Simulation summary

[r2SCAN0] Y2NF3 in I-42d: volume = 13.5 Å³/atom
[r2SCAN+rVV10] PbThO4 in P21/c: volume = 14.3 Å³/atom
[DFT (PBEsol)] IrB in Cmcm: volume = 11.1 Å³/atom
[r2SCAN+rVV10] CsHf6Si6Sb4Te2 in Cmcm: volume = 24.9 Å³/atom